Calculated properties

Calculations on Sb4Ta2O11 (P-1, #2) ((001)-plane biaxial strain: -1.5%) with DFT-HSE06 yield a calculated smallest direct gap of 3.718 eV.

Calculations on CdAt2 (R-3m) with DFT-HSE06 yield a calculated smallest direct gap of 2.033 eV.

With MN12-SX, we obtain for chalcopyrite CuGaS2 a calculated smallest direct gap of 2.168 eV and a hole eff. mass (directional harmonic avg.) of 0.473 m_0. Experiment gives it a band gap of 2.5 eV (chalcopyrite, 298 K) and a hole mass of 0.69 m_e (chalcopyrite).

Calculations on BaCrO4 (I41/a, #88) (10 GPa) with DFT-HSE06 yield a calculated smallest direct gap of 4.169 eV and a hole eff. mass (directional harmonic avg.) of 1.904 m_0. Experimentally, BaCrO4 (Pnma) at ambient pressure has a band gap of 2.6 eV.